| crystal | symmetry | theory | shear modulus (VRH average) [GPa] | isotropic Young's modulus in the Voigt–Reuss–Hill (VRH) scheme [GPa] | Poisson's ratio from the Hill-averaged bulk and shear moduli | speed of sound (longitudinal, polycrystalline) [km/s] | v$_t$ (polycrystal) [km/s] | Debye temperature from elastic constants [K] |
|---|---|---|---|---|---|---|---|---|
| CsBiH | C2/m | PET-MAD-S 1.6 (machine-learned potential) | 4.90 | 12.37 | 0.263 | 1.743 | 0.989 | 97.44 |